With MACE-MPA-0 (machine-learned potential), we obtain for Ti2Ag (I4/mmm) (-0.75% uniaxial strain along [001]) a strain energy per atom of 0.249 meV per atom and a uniaxial stress (tension positive) of -0.617 GPa.
Calculations on orthorhombic ordered In0.75Ga0.25As (#38) (+1.5% biaxial strain in the (001) plane) with r²SCAN50 yield a strain energy per atom of 6.154 meV per atom and a ⟨σ∥⟩ (tension positive) of 2.167 GPa.
Calculations on tetragonal Mn5ZnGa4 intermetallic (#123) (+0.8% biaxial strain in the (001) plane) with SevenNet-0 (machine-learned potential) yield a strain energy per atom of 0.543 meV per atom and a ⟨σ∥⟩ (tension positive) of 0.809 GPa.
Calculations on monoclinic LaPtAu2 intermetallic (#15) (+2.4% uniaxial strain along [100]) with MACE-MPA-0 (machine-learned potential) yield a strain energy per atom of 2.419 meV per atom and a uniaxial stress (tension positive) of 1.422 GPa.
Calculations on LiMgPdSn-type CrFeCoGe (-0.8% biaxial strain in the (001) plane) with MACE-MPA-0 (machine-learned potential) yield a strain energy per atom of 0.333 meV per atom and a ⟨σ∥⟩ (tension positive) of -0.486 GPa.
Calculations on orthorhombic Yb2AgAuIn4 intermetallic (#38) (-1.5% uniaxial strain along [010]) with DFT (PBEsol) yield a strain energy per atom of 1.019 meV per atom and a uniaxial stress (tension positive) of -0.864 GPa.
With GFN1-xTB (tight binding), we obtain for tetragonal tungsten cobalt silicide WCo3Si5 (#119) (-0.8% biaxial strain in the (001) plane) a strain energy per atom of 1.118 meV per atom and a ⟨σ∥⟩ (tension positive) of -1.480 GPa.
With SevenNet-0 (machine-learned potential), we obtain for cubic NbMoRuCo intermetallic (#216) (+2.4% uniaxial strain along [111]) a strain energy per atom of 4.087 meV per atom and a uniaxial stress (tension positive) of 3.682 GPa.